DFT results

We ran WC on GeO4Ti (I-4m2, no. 119) (1 + 1 superlattice) and found that its calculated band gap is 2.42 eV.

When O4SiSn (P222_1, no. 17) is calculated with DFT-HSE06, the calculated minimum direct energy gap is 4.759 eV and the harmonic average of the effective mass of holes over crystal directions is 2.413 m_e.

When RhTeS2 (C2/m) is calculated with DFT-PBEsol (remark: without LO-TO splitting), the highest Γ-point phonon frequency is 361 cm-1.

We ran HSE06+D3(BJ) on AlBiO3 (R-3, no. 148) and found that its lowest optical-branch frequency at the BZ center (negative for an imaginary mode) is 113.6 cm-1.

When GaHfIrMg (F-43m, no. 216) is calculated with DFT-r2SCAN, the electronic density of states near the Fermi level (within about 0.2 eV) is 0.392 states/eV per atom and the mean carrier speed at the Fermi energy is 4.716 10⁵ m/s.

When ZnMnP (P4/nmm) is calculated with r²SCAN+rVV10, the net spin moment is 0.80 μ_B/atom.

We ran DFT-PBEsol on CuMoZr2 (P4/mmm, no. 123) and found that its Debye temperature derived from elastic moduli is 300.6 K.

When C6HfSi2Ti3 (P3m1, no. 156) (+1.5% biaxial strain in the (0001) plane, other dimensions held) is calculated with DFT (LDA), the elastic strain energy is 7.048 meV/atom and the direction-averaged in-plane stress σ_ip (positive for tension) is 6.158 GPa.

When InLiSe2 (R-3m, no. 166) is calculated with DFT-PBEsol, the calculated band gap is 0.78 eV. Experiment gives InLiSe2 (orthorhombic, Pna21) a band gap of 2.86 eV (direct).

When F3Si (Fm-3m, no. 225) is calculated with rSCAN (remark: doubtful: it includes the strain energy of another functional's geometry), the formation energy from the elements is -2.68 eV per atom.

We ran LAK on Sc2Co5IrB4 (Cmmm) and found that its electronic density of states near the Fermi level (within about 0.4 eV) is 0.473 states/eV per atom.

We ran r²SCAN+D3(BJ) on Cl4Zr (I-42m, no. 121) and found that its calculated band gap is 4.69 eV.

When Al2BaSi2 (P-3m1, no. 164) is calculated with HISS+SOC, the calculated band gap is 0.00 eV.

When Ta2O5 (Pbam) is calculated with DFT-r2SCAN, the relative total energy (Cmmm phase taken as zero) is 99.72 meV/atom.

When CdSb2Sr2 (Cmc2_1, no. 36) is calculated with DFT-PBEsol (remark: without LO-TO splitting), the highest Γ-point phonon frequency is 154 cm-1.

When Ga3Y (Pm-3m, no. 221) is calculated with DFT-r2SCAN, the bulk elastic modulus is 73 GPa.

We ran MGGAC on TlPbGaH6 (P3m1) and found that its electron effective mass m* is 0.49 m_e.

We ran DFT-r2SCAN on Pd9AlIn2 (Immm) (+2.4% biaxial strain in the (001) plane) (remark: without LO-TO splitting) and found that its highest Γ-point phonon frequency is 246 cm-1.

We ran DFT-HSE06 on CuInNiTi (F-43m, no. 216) (remark: without LO-TO splitting) and found that its highest Γ-point phonon frequency is 229 cm-1.

We ran DFT-r2SCAN on NiAs-type AsTi (at 2 GPa) and found that its ρλ perpendicular to the c-axis is 17.44 10⁻¹⁶ Ω m² and its (ρλ)_c is 9.029 10⁻¹⁶ Ω m².

We ran DFT-r2SCAN on AlN4Sc3 (Amm2, no. 38) (remark: doubtful: the cell and its end members may not have kept one structure) and found that its mixing energy relative to AlN and ScN in the P42/mnm structure is 70.20 meV/atom.

We ran HSEsol+SOC on ScHfSb (P4/nmm) and found that its average volume per atom is 22.2 Å^3/atom.

We ran PBEsol+U on InLuOSe2 (P4/nmm, no. 129) (remark: doubtful) and found that its harmonic average of the effective mass of holes over crystal directions is 0.861 m_e.

We ran DFT-r2SCAN on Cd2O4Sn (C2/m, no. 12) and found that its lowest optical-branch frequency at the BZ center (negative for an imaginary mode) is 75.20 cm-1, its direction-averaged lattice contribution to the thermal conductivity at 300 K is 6.010 W/(m·K) and its average lattice thermal conductivity of the isotopically pure crystal at 300 K is 6.064 W/(m·K).